TiMo2TaSe8 (space group Pmm2), Sb substituting for Mo (site 2 of 2), 1 in 8 | hybrid DFT (HSE06) | N(E) within ~0.4 eV of E_F 0.276 states/eV per atom
Ir4Ni (space group I4/m, No. 87), (100)-oriented surface, 14.9 Å thick film | DFT (PBEsol) | workfunction 5.1 eV
Fe5NiB6 (space group Amm2, No. 38), point defect Se_{B} (site 1 of 4), 1 of 18 replaced | DFT (PBEsol) | ΔE_sub 4.0 eV
Rh3Cu5 (space group Cmmm, No. 65) | DFT (PBEsol) | theoretical VBM–CBM gap 0.0 eV
YTi2Rh2 (space group I4/mmm, No. 139), (100)-oriented surface, 8.4 Å thick film | PET-OMAD-S (machine-learned potential) | surface energy per unit area 1.6 J/m2
GdRhSi (space group Pnma, No. 62) | DFT (PBEsol) | frequency of the lowest Γ-point optical mode (negative values denote imaginary frequencies) 97.57 cm^-1
Y2OsNiSi4 (space group Pm, No. 6) | hybrid DFT (HSE06) | N(E) within ~0.4 eV of E_F 0.360 states/eV per atom
Ca2Cu3O5 (space group Cmmm, No. 65) | hybrid DFT (HSE06) | N(E) within ~0.4 eV of E_F 0.201 states/eV per atom
Cu3NbS3Se (space group R3m, No. 160), point defect V_{S}^{0}, 32-site supercell, all Δμ = 0 relative to the elemental phases | DFT (r2SCAN) | formation enthalpy 4.2 eV
ordered GaSe0.5S0.5 (space group R-3m, No. 166), point defect Cl_{S}, 1 of 8 replaced | BEEF-vdW (remark: doubtful: the moment doesn't fit the electron count, so bands are partly filled on this k-mesh) | total spin moment per cell 0.556 Bohr magnetons | largest on-site spin moment 0.061 Bohr magnetons
ordered Hf0.2Zr0.8C (space group I4/mmm, No. 139), (110)-oriented surface, 4.7 Å thick film | DFT (r2SCAN) | workfunction 3.0 eV
W2MoCo3 (space group Pmm2, No. 25), (110)-oriented surface, 4.3 Å thick film | hybrid DFT (HSE06) | workfunction 4.7 eV
ordered WSi1.5Ge0.5 (space group Amm2, No. 38) | DFT (r2SCAN) | average distance between Ge and its 10 nearest neighbours 2.676 angstrom
TiMoGe4 (space group C2/m, No. 12), point defect V_{Ge}^{0} (next to 5 Ge, 3 Mo and 2 Ti), calculated in a cell of 36 atoms | SOGGA | N(E) within ~0.4 eV of E_F 0.507 states/eV per atom
In3Se4 (space group R-3m, No. 166), point defect Mo_{In} (6-fold site), 1 of 12 replaced | hybrid DFT (HSE06) | N(E) within ~0.4 eV of E_F 0.216 states/eV per atom | degree of spin polarisation around E_F 9.10 % | largest on-site spin moment 2.412 Bohr magnetons
Co2Pt, slab cut parallel to the (001) plane, thickness of about 11 Å, with substitution of the outermost Co by Fe | DFT (PBEsol) | workfunction 5.1 eV
NaAlSe2 (space group I-42d, No. 122), (110)-oriented surface, 4.7 Å thick film | DFT (r2SCAN) | E_vac − E_CBM 2.4 eV
Y2Se3 (space group R-3c) | DFT (PBEsol) | static dielectric constant ε_0 18
Si2CGe (space group Cmm2), neutral Ge vacancy (site 2 of 2), 32-atom cell | DFT (r2SCAN) | N(E) within ~0.4 eV of E_F 0.129 states/eV per atom
γ2-Cr5Al8 | DFT (r2SCAN) (remark: doubtful) | formation enthalpy 0.0 eV/atom; vs measured: formation enthalpy = -197 kJ/mol (γ2)
Zr3S (space group P1, No. 1), point defect S_{i}^{0}, calculated in a cell of 32 atoms | DFT (r2SCAN) | displacement d_max of the most displaced host atom 0.886 angstrom
HfSnO4 (space group Pmmm) | DFT (LDA) | theoretical max. energy gap near E_F 1.944 eV | theoretical E_LUMO − E_HOMO 1.944 eV
Hf2Ir (space group I4/mmm, No. 139), (100)-oriented surface, 6.5 Å thick film | PET-OMAD-S (machine-learned potential) | surface energy per unit area 2.4 J/m2
Zr8Au (space group I4/mmm), (001) surface, 6.3 Å film | HSEsol | theoretical VBM–CBM gap 0.0 eV